Simulation summary

We ran rev-vdW-DF2 on an ordered monolayer of C6H6O (R-OH → RO* + ½ H2, R = phenyl) on pristine (111) facet of Ag (3.97 molecules per nm², 2 per cell) (remark: this kind of calculation missed its lab check; such changes were mostly too negative) and found that its work function difference (coated minus uncoated) is -0.08 eV. When the ligand transfer F* + Zn(C2H5)2 → C2H5* + ZnF(C2H5), which hands C2H5 to a top Al atom (originally bonded to 5 F) on α-AlF3(01-12) at its fivefold-coordinated site (1.92 nm² cell) is calculated with transition-state theory on r2SCAN+rVV10 (remark: this method missed its lab check on barriers; a lower path may exist; the products lie above the transition state), the log10 of the first-order rate constant in s⁻¹ for reaction of the adsorbed reactant at 150 °C is 4.4, the log10 of the first-order rate constant in s⁻¹ for reaction of the adsorbed reactant at 250 °C is 5.9 and the log10 of the first-order rate constant in s⁻¹ for reaction of the adsorbed reactant at 350 °C is 6.9.